Computed values

When a film of orthorhombic Y₃Ge₄(001) on cubic MgPd(110) is calculated with r²SCAN+rVV10, the work of separation is 2.03 J/m², the shortest distance across is 2.53 Å and the contact potential is -0.22 eV.